Calculated properties

[LDA] polar Pca2₁ Hf0.5Zr0.5O2 with cation-site Y and anion-site F fractions of 3.12% and 1.56% respectively, zero stress, single Zr16Hf15YO63F SQS, single domain, axis 1 ∥ long axis, axis 3 ∥ P (fluorite reference) (remark: not checked against measurements): piezoelectric constant e33 = -1.58 C/m2, piezoelectric constant e31 = -1.19 C/m2, piezoelectric constant e32 = -1.50 C/m2, piezoelectric constant e15 = -0.17 C/m2, piezoelectric constant e24 = 0.73 C/m2
[LDA] Y/V co-substituted Pca2₁ HfO2 (Y on 9.38% of cation sites, V on 9.38% of cation sites), zero stress, single Hf26Y3V3O64 SQS, single domain, axis 1 ∥ long axis, axis 3 ∥ P (fluorite reference) (remark: not checked against measurements): piezoelectric constant e33 = -1.60 C/m2, piezoelectric constant e31 = -1.06 C/m2, piezoelectric constant e32 = -0.94 C/m2, piezoelectric constant e15 = -0.48 C/m2, piezoelectric constant e24 = 0.73 C/m2
[HSE06] polar o-Hf0.25Zr0.75O2 with 3.12% of the cations replaced by Mg and 1.56% of the O sites left vacant as compensation, zero stress, single Zr24Hf7MgO63 SQS, single domain, axis 1 ∥ long axis, axis 3 ∥ P (fluorite reference) (remark: not checked against measurements): piezoelectric constant e33 = -1.23 C/m2, piezoelectric constant e31 = -1.83 C/m2, piezoelectric constant e32 = -1.64 C/m2, piezoelectric constant e15 = -0.31 C/m2, piezoelectric constant e24 = 0.59 C/m2
[r2SCAN+rVV10] Hf0.5Zr0.5O2 in the polar orthorhombic Pca2_1 structure with Ga replacing 3.12% and Sc replacing 3.12% of the cations, charge-balanced by vacancies on 1.56% of the O sites, zero stress, single Hf15Zr15GaScO63 SQS, single domain, axis 1 ∥ long axis, axis 3 ∥ P (fluorite reference) (remark: not checked against measurements): piezoelectric constant e33 = -1.29 C/m2, piezoelectric constant e31 = -1.39 C/m2, piezoelectric constant e32 = -1.48 C/m2, piezoelectric constant e15 = -0.20 C/m2, piezoelectric constant e24 = 0.73 C/m2